Computed values

* NiSb3 (Im-3), (100) surface: the study of adsorption in BEEF-vdW (on RPBE's structures) spread of the adsorption energy of C over BEEF-vdW's ensemble 0.22 eV, spread of the adsorption energy of CH3 over BEEF-vdW's ensemble 0.20 eV, spread of the adsorption energy of C less that of CH3 over BEEF-vdW's ensemble 0.37 eV